1. Si3As4 (P-43m, cubic): DD-r2SCANH with spin-orbit coupling calculated VBM–CBM gap 0.97 eV
2. CdAlAsSe (R3m, rhombohedral): HSE06+D3 calculated VBM–CBM gap 2.16 eV
3. BaGa(BO3)F2 (P6_3/m, hexagonal): HSE06 calculated VBM–CBM gap 7.17 eV
4. tetragonal barium molybdate(VI): G0W0 with spin-orbit coupling calculated VBM–CBM gap 6.60 eV; vs measured: optical gap = 4.3 eV (scheelite, powder, solid-state synthesis at 900 C, crystallite size 154 nm, UV-Vis absorption)
5. Pr3GaTe2 (Fddd, orthorhombic): HSE06 (remark: 4f levels left out) calculated VBM–CBM gap 0.00 eV
6. Ac3SnSe2 (C2/c): r2SCAN+rVV10 calculated VBM–CBM gap 0.00 eV
7. samarium orthoantimonate (P2_1/c, monoclinic): r2SCANh (remark: 4f levels left out) calculated VBM–CBM gap 4.21 eV
8. Cd3SbI2Cl (Pm): HSE06 calculated VBM–CBM gap 1.53 eV
9. NaGd4S5 (Immm, orthorhombic): HSE06 calculated VBM–CBM gap 0.00 eV
10. Cu2AlS3 (Cc, monoclinic): HSE06 calculated VBM–CBM gap 0.00 eV
11. trihydrogen hexacyanocobaltate (P-31m, trigonal): HSE06 calculated VBM–CBM gap 6.77 eV
12. LT-zirconium(IV) molybdate: HSE06 calculated VBM–CBM gap 4.63 eV